First-principles data

We ran r2SCAN with HSE06 band edges on Na on Al's site in InAl3P4 (space group P-43m) (an ordered alloy, in the growth that favours it most, with chemical potentials relative to the elements of -0.77 eV for Na and -1.24 eV for Al) (remark: the defect may not keep this charge in a larger cell; not checked against measurements) and found that its formation energy at the VBM for charge state +3 is 3.09 eV and its formation energy at the VBM for charge state +2 is 3.16 eV.